Calculated properties

formula & method & energy change on moving from the terrace to the foot of the step [eV] \\
\hline
a single Co adatom at a close-packed step of Ag(100) & r²SCAN+rVV10 & -0.378 \\
a single In adatom at a close-packed step of Ir(100) & DFT-PBEsol & -0.287 \\